DFT results

At the r²SCAN+rVV10 level, polar orthorhombic (Pca21) HfO2 with La on 6.25% of the cation sites and Ta on 6.25% of the cation sites ((001) film at -2% biaxial strain, one quasi-random Hf28La2Ta2O64 cell, uniform polarization reversal with oxygen crossing the cation planes, through Pbcm) shows a mean travel of the anions relative to the cations of 0.702 Å and an effective charge of an anion over its travel of -1.98 e.